Computed values

According to r2SCAN meta-GGA, orthorhombic bismuth ferrite (under 2 GPa) (remark: not the ground state) has a longest distance from Fe to its first shell of neighbours of 2.043 Å and a change in volume of -1.059 %.

According to r2SCAN meta-GGA, pyrite-type cobalt phosphosulfide has a formation energy of -0.61 eV per atom.